Calculated properties

Task: estimate the GLLB-SC result for AlB₇N₈ (space group Cm) (under 1 GPa pressure) (remark: doubtful).
Answer: directionally averaged hole effective mass (harmonic mean) 1.176 mₑ

Task: estimate the GFN1-xTB (tight binding) result for ordered Ge₀.₁₂₅Si₀.₈₇₅ (space group Pmm2) (shear strain of +3% between the [100] and [010] directions) (remark: doubtful: the gap is so narrow that the bands may be inverted).
Answer: directionally averaged hole effective mass (harmonic mean) 0.281 mₑ

Task: estimate the optB88-vdW result for Lu₂Sn₂O₇ (space group C2/m).
Answer: directionally averaged hole effective mass (harmonic mean) 2.148 mₑ

Task: estimate the r²SCAN result for InGa2AlSb4 (space group Pm).
Answer: directionally averaged hole effective mass (harmonic mean) 0.099 mₑ

Q: What does GGA-PBEsol give for TaNbO5 (space group Pm) (-2.25% uniaxial strain along [100], other dimensions held) (remark: doubtful)?
A: The directionally averaged hole effective mass (harmonic mean) is 2.121 mₑ.

Q: What does GGA-PBE give for wurtzite GaN (space group P63mc) (+1% biaxial strain in the (0001) plane)?
A: The directionally averaged hole effective mass (harmonic mean) is 0.358 mₑ, the ΔE vs. the undeformed cell is 2.854 meV atom⁻¹ and the mean in-plane stress σ_∥ (positive = tensile) is 3.849 GPa.
Experiment gives unstrained GaN (P63mc) a hole mass of 0.6 m_e (density-of-states).

Task: estimate the GGA-PBEsol result for glaserite-type K₃NaCr₂O₈ (+2% biaxial strain parallel to (101̄0)) (remark: doubtful).
Answer: directionally averaged hole effective mass (harmonic mean) 3.415 mₑ

Task: estimate the GGA-PBEsol result for β-Si₃N₄ (space group P6₃/m).
Answer: directionally averaged hole effective mass (harmonic mean) 1.006 mₑ